DFT results

HSEsol+SOC run on Co2NiPtB4 (space group Cm) (remark: doubtful: the cell and its end members may not have kept one structure) finished: ΔE_mix vs. C2/m CoNiB2 and C2/m CoPtB2 = 11.43 meV/atom